First-principles data

1. β-Sn (I41/amd): WC electronic density of states near the Fermi level (within about 0.2 eV) 0.453 states/eV per atom, avg. Fermi velocity v_F 13.14 10⁵ m/s